Computed values

We ran GAM on Pb₃MgSr₂ (space group Cm, No. 8) (remark: doubtful: it includes the strain energy of another functional's geometry) and found that its formation enthalpy is -0.02 eV atom⁻¹. When CoNiCuAl (space group P4mm) is calculated with vdW-DF-cx, the DOS within ~0.2 eV of EF is 0.956 states/eV per atom, the Fermi velocity averaged over the Fermi surface is 2.323 10⁵ m/s, the DOS spin polarization near EF is -55.75 % and the largest single-site spin moment (m_max) is 1.457 μB. We ran r²SCAN on double perovskite NiMnSc₂O₆ and found that its V/N is 9.8 Å3/atom. When B2 RuV (space group Pm-3m, No. 221) (+1.2% uniaxial strain along [111]) is calculated with GGA-PBEsol, the DOS within ~0.2 eV of EF is 1.663 states/eV per atom, the Fermi velocity averaged over the Fermi surface is 2.991 10⁵ m/s, the strain energy per atom is 1.565 meV/atom and the uniaxial stress σ (positive in tension) is 3.374 GPa. When Ga₄Nb₃ (space group Immm, No. 71) is calculated with r²SCAN, the V/N is 16.4 Å3/atom. When MgCa₃Ge₆ (space group Pm, No. 6) is calculated with optB88-vdW, the DOS within ~0.2 eV of EF is 0.177 states/eV per atom. We ran HSE on kyanite (Al₂SiO₅) (+3% uniaxial strain along [010], other dimensions held) and found that its calculated energy band gap is 7.42 eV. Experiment gives unstrained Al2SiO5 (kyanite, P-1) a band gap of 9.4 eV (300 K, normal-incidence specular reflectance). When InPt₂Cr (space group P4/mmm, No. 123) is calculated with r²SCAN+SOC, the largest single-site spin moment (m_max) is 3.753 μB and the maximum absolute m_orb over all atomic sites is 0.038 μB. We ran GGA-PBEsol on Cu5Zn4Sn (space group P4/mmm) and found that its lowest ω_opt(Γ) (< 0 if imaginary) is 42.92 cm-1. We ran r²SCAN on ZnNiCoZr (space group F222, No. 22) and found that its unit-cell parameter a is 5.761 Å, its cell parameter along the b axis is 5.763 Å, its c is 6.560 Å, its ρ_calc is 8.362 g/cm^3, its average nearest-neighbour interatomic distance is 2.615 Å and its min. Co–1NN distance is 2.615 Å. We ran GGA-PBEsol on FeAgO4 (space group I-4) (+1.6% biaxial strain in the (100) plane, other dimensions held) and found that its net magnetization is 0.17 Bohr magnetons per atom. When CaAs (space group F-43m, No. 216) is calculated with GGA-PBEsol, the formation enthalpy is -0.19 eV atom⁻¹. When WMo3S2Se6 (space group P3m1) is calculated with HSE06+D3(BJ) (remark: doubtful: it includes the strain energy of another functional's geometry), the formation enthalpy is -0.78 eV atom⁻¹. We ran HSE on MnTl₂F₄ (space group I4/mmm, No. 139) (on the lattice of Cs2MnF4) and found that its largest single-site spin moment (m_max) is 4.643 μB. When Ga5AlN2Sb4 (space group C2) is calculated with r²SCAN, the V/N is 21.3 Å3/atom. When W5Se2 (space group I4/mmm) is calculated with r²SCAN+D3(BJ), the formation enthalpy is 0.06 eV atom⁻¹.